DFT results

We ran r2SCAN+rVV10//rev-vdW-DF2 on the reaction Co(Me-amd)2(g) + 2 SiH2I2(g) → CoSi2(s) + 2 C2H2(g) + 4 HCN(g) + 7 H2(g) + 2 I2(g) (Me-amd: N,N'-dimethylacetamidinate) (remark: this method missed its lab check, putting depositions too far uphill) and found that its electronic reaction energy is 13.70 eV, its reaction free energy with each gas at 1 bar (200 °C) is 4.59 eV, its reaction free energy with each gas at 1 bar (300 °C) is 3.03 eV and its reaction free energy with each gas at 1 bar (400 °C) is 1.46 eV.
When the reaction Ni(Me-amd)2(g) + 8 H2O(g) → Ni(s) + 4 CO2(g) + 4 HCN(g) + 15 H2(g) (Me-amd: N,N'-dimethylacetamidinate) is calculated with RPBE//rev-vdW-DF2 (remark: this method missed its lab check, putting depositions too far uphill), the electronic reaction energy is 8.79 eV, the reaction free energy with each gas at 1 bar (200 °C) is -2.50 eV, the reaction free energy with each gas at 1 bar (300 °C) is -4.20 eV and the reaction free energy with each gas at 1 bar (400 °C) is -5.94 eV.
When the reaction Ru(acac)3(g) + 69/4 O2(g) → Ru(s) + 15 CO2(g) + 21/2 H2O(g) (acac: acetylacetonate) is calculated with RPBE//rev-vdW-DF2 (remark: this method missed its lab check, putting depositions too far uphill), the electronic reaction energy is -71.13 eV, the reaction free energy with each gas at 1 bar (200 °C) is -75.47 eV, the reaction free energy with each gas at 1 bar (300 °C) is -76.42 eV and the reaction free energy with each gas at 1 bar (400 °C) is -77.37 eV.
When the formation of Pt(s), 3 CO(g) and 2 CH4(g) from Pt(CH3)2(CO)2(g) and HCHO(g) is calculated with rev-vdW-DF2 (remark: this method missed its lab check, putting depositions too far uphill), the electronic reaction energy is -0.37 eV, the reaction free energy with each gas at 1 bar (200 °C) is -2.28 eV, the reaction free energy with each gas at 1 bar (300 °C) is -2.65 eV and the reaction free energy with each gas at 1 bar (400 °C) is -3.01 eV.
When the reaction Ni(EtCp)2(g) + SiH3CH3(g) → NiSi(s) + 2 cyclo[C(CHCH3)CHCHCHCH](g) + 1/2 C2H4(g) + 3 H2(g) is calculated with optB88-vdW//rev-vdW-DF2 (remark: this method missed its lab check, putting depositions too far uphill), the electronic reaction energy is 1.26 eV, the reaction free energy with each gas at 1 bar (200 °C) is -1.33 eV, the reaction free energy with each gas at 1 bar (300 °C) is -1.77 eV and the reaction free energy with each gas at 1 bar (400 °C) is -2.22 eV.
We ran optB88-vdW//rev-vdW-DF2 on the reaction Rh(EtCp)(chd)(g) + 7 NH3(g) → Rh(s) + C6H6(g) + 7 HCN(g) + 25/2 H2(g) (chd: 1,3-cyclohexadiene) (remark: this method missed its lab check, putting depositions too far uphill) and found that its electronic reaction energy is 14.24 eV, its reaction free energy with each gas at 1 bar (200 °C) is 3.31 eV, its reaction free energy with each gas at 1 bar (300 °C) is 1.64 eV and its reaction free energy with each gas at 1 bar (400 °C) is -0.07 eV.
We ran r2SCAN+rVV10//rev-vdW-DF2 on the formation of solid Ti5Si3 via 5 Ti(N(CH3)2)4(g) + 12 SiHCl3(g) → Ti5Si3(s) + 9 SiCl4(g) + 20 CH3NCH2(g) + 16 H2(g) (remark: this method missed its lab check, putting depositions too far uphill) and found that its electronic reaction energy is 29.75 eV, its reaction free energy with each gas at 1 bar (200 °C) is 8.62 eV, its reaction free energy with each gas at 1 bar (300 °C) is 4.97 eV and its reaction free energy with each gas at 1 bar (400 °C) is 1.28 eV.
When the reaction 5 AlH3(N(CH3)3)(g) + ZrI4(g) → ZrAl3(s) + 2 AlHI2(g) + 5 N(CH3)3(g) + 13/2 H2(g) is calculated with RPBE//rev-vdW-DF2 (remark: this method missed its lab check, putting depositions too far uphill), the electronic reaction energy is -0.77 eV, the reaction free energy with each gas at 1 bar (200 °C) is -5.53 eV, the reaction free energy with each gas at 1 bar (300 °C) is -6.44 eV and the reaction free energy with each gas at 1 bar (400 °C) is -7.36 eV.
When the reaction 11/8 Mo5Si3(s) + MoO2Cl2(g) → 21/8 Mo3Si(s) + SiO2(s) + 1/2 SiCl4(g) is calculated with optB88-vdW//rev-vdW-DF2 (remark: this method missed its lab check, putting depositions too far uphill), the electronic reaction energy is -4.11 eV, the reaction free energy with each gas at 1 bar (200 °C) is -3.34 eV, the reaction free energy with each gas at 1 bar (300 °C) is -3.20 eV and the reaction free energy with each gas at 1 bar (400 °C) is -3.05 eV.
When the reaction WCl6(g) + 6 Zn(C2H5)2(g) → W(s) + 6 Zn(C2H5)Cl(g) + 6 C2H4(g) + 3 H2(g) is calculated with r2SCAN+rVV10//rev-vdW-DF2 (remark: this method missed its lab check, putting depositions too far uphill), the electronic reaction energy is 0.73 eV, the reaction free energy with each gas at 1 bar (200 °C) is -5.52 eV, the reaction free energy with each gas at 1 bar (300 °C) is -6.64 eV and the reaction free energy with each gas at 1 bar (400 °C) is -7.75 eV.
We ran r2SCAN+rVV10//rev-vdW-DF2 on the reaction Ti(CH3)Cl3(g) + Si2H6(g) → TiSi2(s) + H2(g) + CH4(g) + 3 HCl(g) (remark: this method missed its lab check, putting depositions too far uphill) and found that its electronic reaction energy is 1.00 eV, its reaction free energy with each gas at 1 bar (200 °C) is -0.44 eV, its reaction free energy with each gas at 1 bar (300 °C) is -0.74 eV and its reaction free energy with each gas at 1 bar (400 °C) is -1.03 eV.
We ran RPBE//rev-vdW-DF2 on the net reaction ScI3 (gas) + 5/2 SiH2Cl2 (gas) ⟶ ScSi (solid) + 3/2 SiI2 (gas) + 5 HCl (gas) (remark: this method missed its lab check, putting depositions too far uphill) and found that its electronic reaction energy is 6.03 eV, its reaction free energy with each gas at 1 bar (200 °C) is 4.12 eV, its reaction free energy with each gas at 1 bar (300 °C) is 3.75 eV and its reaction free energy with each gas at 1 bar (400 °C) is 3.38 eV.
We ran r2SCAN+rVV10//rev-vdW-DF2 on the reaction Ir(CH2CHCH2)(CO)3(g) + 19/4 O2(g) → Ir(s) + 6 CO2(g) + 2 H2(g) + 1/2 H2O(g) (remark: this method missed its lab check, putting depositions too far uphill) and found that its electronic reaction energy is -20.55 eV, its reaction free energy with each gas at 1 bar (200 °C) is -21.92 eV, its reaction free energy with each gas at 1 bar (300 °C) is -22.17 eV and its reaction free energy with each gas at 1 bar (400 °C) is -22.42 eV.
When the reaction 86/5 CuAl(s) + [Cu(Me-amd)]2(g) → 32/15 Cu9Al4(s) + 7/6 Al4C3(s) + 4 AlN(s) + 9/2 CH4(g) (Me-amd: N,N'-dimethylacetamidinate) is calculated with r2SCAN+rVV10//rev-vdW-DF2 (remark: this method missed its lab check, putting depositions too far uphill), the electronic reaction energy is -17.52 eV, the reaction free energy with each gas at 1 bar (200 °C) is -19.59 eV, the reaction free energy with each gas at 1 bar (300 °C) is -19.90 eV and the reaction free energy with each gas at 1 bar (400 °C) is -20.24 eV.
When the reaction 3 Hf(N(CH3)2)4(g) + 4 NH3(g) → Hf3N4(s) + 12 CH3NCH2(g) + 12 H2(g) is calculated with optB88-vdW//rev-vdW-DF2 (remark: this method missed its lab check, putting depositions too far uphill), the electronic reaction energy is 11.32 eV, the reaction free energy with each gas at 1 bar (200 °C) is -2.38 eV, the reaction free energy with each gas at 1 bar (300 °C) is -4.57 eV and the reaction free energy with each gas at 1 bar (400 °C) is -6.78 eV.
We ran r2SCAN+rVV10//rev-vdW-DF2 on the net reaction TaBr5 (gas) + 5/3 NH3 (gas) ⟶ TaN (solid) + 1/3 N2 (gas) + 5 HBr (gas) (remark: this method missed its lab check, putting depositions too far uphill) and found that its electronic reaction energy is 2.96 eV, its reaction free energy with each gas at 1 bar (200 °C) is 0.84 eV, its reaction free energy with each gas at 1 bar (300 °C) is 0.51 eV and its reaction free energy with each gas at 1 bar (400 °C) is 0.19 eV.
When the reaction Ti(N(CH3)2)2Cl2(g) + 1/2 [AlCl3]2(g) + 5/2 H2(g) → TiAl(s) + HN(CH3)2(g) + CH3NCH2(g) + 5 HCl(g) is calculated with rev-vdW-DF2 (remark: this method missed its lab check, putting depositions too far uphill), the electronic reaction energy is 7.76 eV, the reaction free energy with each gas at 1 bar (200 °C) is 5.60 eV, the reaction free energy with each gas at 1 bar (300 °C) is 5.17 eV and the reaction free energy with each gas at 1 bar (400 °C) is 4.75 eV.
When the reaction Cu(hfac)(cod)(g) + 3 Al(CH3CH(CH2)CH3)3(g) → CuAl2(s) + Al(CH3CH(CH2)CH3)2(hfac)(g) + cod(g) + 7/2 CH3CH(CH3)CH3(g) + 7/2 CH3C(CH2)CH3(g) (cod: 1,5-cyclooctadiene, hfac: hexafluoroacetylacetonate) is calculated with RPBE//rev-vdW-DF2 (remark: this method missed its lab check, putting depositions too far uphill), the electronic reaction energy is -3.63 eV, the reaction free energy with each gas at 1 bar (200 °C) is -7.34 eV, the reaction free energy with each gas at 1 bar (300 °C) is -8.08 eV and the reaction free energy with each gas at 1 bar (400 °C) is -8.79 eV.
When the reaction Zr(CH3)2Cp2(g) + 37/6 SiH2Cl2(g) → ZrSi2(s) + CpH(g) + 25/6 SiCl2(g) + 7/2 C2H4(g) + 13/6 H2(g) + 4 HCl(g) is calculated with r2SCAN+rVV10//rev-vdW-DF2 (remark: this method missed its lab check, putting depositions too far uphill), the electronic reaction energy is 11.98 eV, the reaction free energy with each gas at 1 bar (200 °C) is 6.54 eV, the reaction free energy with each gas at 1 bar (300 °C) is 5.46 eV and the reaction free energy with each gas at 1 bar (400 °C) is 4.38 eV.
When the reaction 13/5 Ti5Si3(s) + SiH3Cl(g) → 11/5 Ti5Si4(s) + 1/2 TiCl2(s) + 3/2 TiH2(s) is calculated with optB88-vdW//rev-vdW-DF2 (remark: not checked against measurements), the electronic reaction energy is -3.29 eV, the reaction free energy with each gas at 1 bar (200 °C) is -2.14 eV, the reaction free energy with each gas at 1 bar (300 °C) is -1.91 eV and the reaction free energy with each gas at 1 bar (400 °C) is -1.69 eV.
We ran RPBE//rev-vdW-DF2 on the reaction Co(acac)2(g) + 5/3 (CH3)2NNH2(g) → Co(s) + 5/3 CH3NCH2(g) + 5/3 HCN(g) + 4 CO(g) + 13/3 CH4(g) (acac: acetylacetonate) (remark: this method missed its lab check, putting depositions too far uphill) and found that its electronic reaction energy is 2.16 eV, its reaction free energy with each gas at 1 bar (200 °C) is -5.36 eV, its reaction free energy with each gas at 1 bar (300 °C) is -6.74 eV and its reaction free energy with each gas at 1 bar (400 °C) is -8.11 eV.
When the reaction 2 Ni(iPr-dad)2(g) + 3/2 [AlCl3]2(g) → Ni2Al3(s) + 8 CH3CCH(g) + 8 HCN(g) + 15/2 H2(g) + 9 HCl(g) (iPr-dad: 1,4-diisopropyl-1,4-diazabutadiene) is calculated with r2SCAN+rVV10//rev-vdW-DF2 (remark: this method missed its lab check, putting depositions too far uphill), the electronic reaction energy is 43.77 eV, the reaction free energy with each gas at 1 bar (200 °C) is 18.33 eV, the reaction free energy with each gas at 1 bar (300 °C) is 13.86 eV and the reaction free energy with each gas at 1 bar (400 °C) is 9.39 eV.
When the reaction 1/3 [CuCl]3(g) + 1/2 SiH4(g) → Cu(s) + 1/2 SiCl2(g) + H2(g) is calculated with optB88-vdW//rev-vdW-DF2 (remark: this method missed its lab check, putting depositions too far uphill), the electronic reaction energy is -0.30 eV, the reaction free energy with each gas at 1 bar (200 °C) is -0.70 eV, the reaction free energy with each gas at 1 bar (300 °C) is -0.77 eV and the reaction free energy with each gas at 1 bar (400 °C) is -0.85 eV.
We ran rev-vdW-DF2 on the reaction MoCp(CO)2(NO)(g) + 8/3 O3(g) → Mo(s) + 4 CO2(g) + 3 CO(g) + 5/2 H2(g) + 1/2 N2(g) (remark: this method missed its lab check, putting depositions too far uphill) and found that its electronic reaction energy is -17.65 eV, its reaction free energy with each gas at 1 bar (200 °C) is -22.22 eV, its reaction free energy with each gas at 1 bar (300 °C) is -23.06 eV and its reaction free energy with each gas at 1 bar (400 °C) is -23.91 eV.
When the reaction TiBr4(g) + 3 SiH3CH3(g) → TiSi(s) + 2 SiBr2(g) + 3 H2(g) + 3 CH4(g) is calculated with optB88-vdW//rev-vdW-DF2 (remark: this method missed its lab check, putting depositions too far uphill), the electronic reaction energy is 2.30 eV, the reaction free energy with each gas at 1 bar (200 °C) is 0.04 eV, the reaction free energy with each gas at 1 bar (300 °C) is -0.42 eV and the reaction free energy with each gas at 1 bar (400 °C) is -0.87 eV.